Calculated properties

Task: estimate the DFT (LDA) result for a free-standing 2D crystal of In2Ga2Te3Se (remark: doubtful: it includes the strain energy of another functional's geometry).
Answer: mixing energy relative to isostructural InGaSe2 and InGaTe2 sheets -2.939 meV per atom